BP in F-43m, N_P at the P core of the 30° Shockley partial dislocation, Burgers vector 1/6⟨112⟩, line along ⟨110⟩, glide plane (111), core structure: glide set, with its core atoms paired along the line, one defect per 12.8 Å of line; HSE06 on r2SCAN geometries (remark: not checked against measurements); most stable charge state (at the core, Fermi level at mid-gap) -1 e; most stable charge state (in the bulk, Fermi level at mid-gap) 0.00 e